First-principles data

According to r2SCAN, an O atom (bonded to 3 In and 1 Zn; to 2 In and 2 Zn without the defect; 2.78 Å from the defect) at two interstitial H from a split H2 (charge 0; as one H on metal and a hydroxyl; the metals nearest to either H are Zn at 1.6 Å, Zn at 1.9 Å, Ga at 2.3 Å, Zn at 2.5 Å and In at 2.7 Å) in amorphous In-Ga-Zn-O (In:Ga:Zn = 3:1:2) (remark: such values missed their lab check; a learned potential made the glass; includes a lasting rearrangement of the glass; the sign means little, as η is near 1) has a quadrupole coupling C_Q of ¹⁷O of 1.64 MHz and a field-gradient asymmetry η of 0.97. According to G0W0@ωB97X-D3(BJ)//ωB97X-D3(BJ), gaseous Ga(MeCp)Me2 (name: dimethyl(methylcyclopentadienyl)gallium) (remark: not checked against measurements) has a binding energy of occupied level 14 (counted from the highest, with levels of like energy grouped) of 17.8 eV, a binding energy of occupied level 15 (counted from the highest, with levels of like energy grouped) of 21.1 eV, a binding energy of occupied level 16 (counted from the highest, with levels of like energy grouped) of 21.7 eV, a binding energy of occupied level 17 (counted from the highest, with levels of like energy grouped) of 22.1 eV, a binding energy of occupied level 18 (counted from the highest, with levels of like energy grouped) of 23.6 eV and a binding energy of occupied level 19 (counted from the highest, with levels of like energy grouped) of 25.3 eV.